Calculated properties

ordered TaW0.5Mo0.5 in P4/mmm was studied in r2SCAN meta-GGA, where its electric field gradient V_zz at Ta equals 0.09 ×10²¹ V/m², its tantalum electric field gradient (EFG) asymmetry parameter equals 0.00, its modulus of the tantalum nuclear quadrupole coupling e²Qq/h equals 7.03 MHz, its highest nuclear quadrupole resonance frequency of tantalum equals 1.51 MHz, its electric field gradient V_zz at Mo equals -0.24 ×10²¹ V/m² and its molybdenum electric field gradient (EFG) asymmetry parameter equals 0.00.
BaCaCuGe2Si in Fmmm was studied in r2SCAN meta-GGA, where its electric field gradient V_zz at Ge equals 8.53 ×10²¹ V/m², its germanium electric field gradient (EFG) asymmetry parameter equals 0.02, its modulus of the germanium nuclear quadrupole coupling e²Qq/h equals 40.4 MHz, its highest nuclear quadrupole resonance frequency of germanium equals 6.74 MHz, its electric field gradient V_zz at Si equals -2.55 ×10²¹ V/m² and its silicon electric field gradient (EFG) asymmetry parameter equals 0.74.
Bi5Al3Cl12 in R-3c was studied in r2SCAN+rVV10, where its electric field gradient V_zz at Al equals 0.73 ×10²¹ V/m², its aluminum electric field gradient (EFG) asymmetry parameter equals 0.66, its modulus of the aluminum nuclear quadrupole coupling e²Qq/h equals 2.60 MHz and its highest nuclear quadrupole resonance frequency of aluminum equals 0.729 MHz.
MgIr2Sn in P4/mmm was studied in r2SCAN meta-GGA, where its electric field gradient V_zz at Mg equals 0.68 ×10²¹ V/m², its magnesium electric field gradient (EFG) asymmetry parameter equals 0.00, its modulus of the magnesium nuclear quadrupole coupling e²Qq/h equals 3.26 MHz, its highest nuclear quadrupole resonance frequency of magnesium equals 0.979 MHz, its electric field gradient V_zz at Sn equals -4.07 ×10²¹ V/m² and its tin electric field gradient (EFG) asymmetry parameter equals 0.00.
ordered BaTa0.5Nb0.5O3 in Fm-3m was studied in r2SCAN meta-GGA, where its electric field gradient V_zz at Ba equals 0.07 ×10²¹ V/m², its barium electric field gradient (EFG) asymmetry parameter equals 0.00, its modulus of the barium nuclear quadrupole coupling e²Qq/h equals 0.422 MHz, its highest nuclear quadrupole resonance frequency of barium equals 0.211 MHz, its electric field gradient V_zz at Nb equals -0.17 ×10²¹ V/m² and its niobium electric field gradient (EFG) asymmetry parameter equals 0.00.
SmCuSi in P63/mmc was studied in r2SCAN meta-GGA, where its electric field gradient V_zz at Cu equals 7.93 ×10²¹ V/m², its copper electric field gradient (EFG) asymmetry parameter equals 0.00, its modulus of the copper nuclear quadrupole coupling e²Qq/h equals 42.2 MHz, its highest nuclear quadrupole resonance frequency of copper equals 21.1 MHz, its electric field gradient V_zz at Si equals -0.09 ×10²¹ V/m² and its silicon electric field gradient (EFG) asymmetry parameter equals 0.00.
Within r2SCAN meta-GGA, BaPdGaAl in R3m is found to have an electric field gradient V_zz at Ba of -9.83 ×10²¹ V/m², a barium electric field gradient (EFG) asymmetry parameter of 0.00, a modulus of the barium nuclear quadrupole coupling e²Qq/h of 56.1 MHz, a highest nuclear quadrupole resonance frequency of barium of 28.1 MHz, an electric field gradient V_zz at Pd of 5.51 ×10²¹ V/m² and a palladium electric field gradient (EFG) asymmetry parameter of 0.00.
Sb2(SO4)3 in R-3 was studied in r2SCAN meta-GGA, where its electric field gradient V_zz at S equals -3.91 ×10²¹ V/m², its sulfur electric field gradient (EFG) asymmetry parameter equals 0.88, its modulus of the sulfur nuclear quadrupole coupling e²Qq/h equals 6.56 MHz and its highest nuclear quadrupole resonance frequency of sulfur equals 3.68 MHz.
Ba3Sc2UO9 in P-3m1 was studied in r2SCAN meta-GGA, where its electric field gradient V_zz at Sc equals 0.36 ×10²¹ V/m², its scandium electric field gradient (EFG) asymmetry parameter equals 0.00, its modulus of the scandium nuclear quadrupole coupling e²Qq/h equals 1.93 MHz, its highest nuclear quadrupole resonance frequency of scandium equals 0.414 MHz, its electric field gradient V_zz at U equals -2.40 ×10²¹ V/m² and its uranium electric field gradient (EFG) asymmetry parameter equals 0.00.
Ba4Se3Br in I4/mmm was studied in r2SCAN+rVV10, where its electric field gradient V_zz at Br equals -0.52 ×10²¹ V/m², its bromine electric field gradient (EFG) asymmetry parameter equals 0.00, its modulus of the bromine nuclear quadrupole coupling e²Qq/h equals 3.87 MHz and its highest nuclear quadrupole resonance frequency of bromine equals 1.94 MHz.
Within r2SCAN+U, Nd2ScCrO6 in P21/c is found to have an electric field gradient V_zz at Sc of -0.44 ×10²¹ V/m², a scandium electric field gradient (EFG) asymmetry parameter of 0.76, a modulus of the scandium nuclear quadrupole coupling e²Qq/h of 2.35 MHz, a highest nuclear quadrupole resonance frequency of scandium of 0.473 MHz, an electric field gradient V_zz at Cr of 0.66 ×10²¹ V/m² and a chromium electric field gradient (EFG) asymmetry parameter of 0.42.
Within r2SCAN meta-GGA, ScTi3Fe8 in R3m is found to have an electric field gradient V_zz at Sc of 0.11 ×10²¹ V/m², a scandium electric field gradient (EFG) asymmetry parameter of 0.00, a modulus of the scandium nuclear quadrupole coupling e²Qq/h of 0.571 MHz and a highest nuclear quadrupole resonance frequency of scandium of 0.122 MHz.
zinc selenite (ZnSeO3) in P21/c was studied in r2SCAN meta-GGA, where its electric field gradient V_zz at Zn equals -2.69 ×10²¹ V/m², its zinc electric field gradient (EFG) asymmetry parameter equals 0.33, its modulus of the zinc nuclear quadrupole coupling e²Qq/h equals 7.95 MHz, its highest nuclear quadrupole resonance frequency of zinc equals 2.34 MHz, its electric field gradient V_zz at Se equals -35.0 ×10²¹ V/m² and its selenium electric field gradient (EFG) asymmetry parameter equals 0.14.
Within r2SCAN+rVV10, NaAg2SnF8 in P2/m is found to have an electric field gradient V_zz at Sn of 8.35 ×10²¹ V/m² and a tin electric field gradient (EFG) asymmetry parameter of 0.67.
Within r2SCAN meta-GGA, barium zirconate (BaZrO3) in I4/mcm is found to have an electric field gradient V_zz at Ba of -0.25 ×10²¹ V/m², a barium electric field gradient (EFG) asymmetry parameter of 0.00, a modulus of the barium nuclear quadrupole coupling e²Qq/h of 1.45 MHz, a highest nuclear quadrupole resonance frequency of barium of 0.725 MHz, an electric field gradient V_zz at Zr of 0.008 ×10²¹ V/m² and a zirconium electric field gradient (EFG) asymmetry parameter of 0.00.
Co3SnN in Fd-3m was studied in r2SCAN meta-GGA, where its electric field gradient V_zz at Co equals 3.47 ×10²¹ V/m², its cobalt electric field gradient (EFG) asymmetry parameter equals 0.26, its modulus of the cobalt nuclear quadrupole coupling e²Qq/h equals 35.2 MHz, its highest nuclear quadrupole resonance frequency of cobalt equals 7.49 MHz, its electric field gradient V_zz at Sn equals 38.1 ×10²¹ V/m² and its tin electric field gradient (EFG) asymmetry parameter equals 0.04.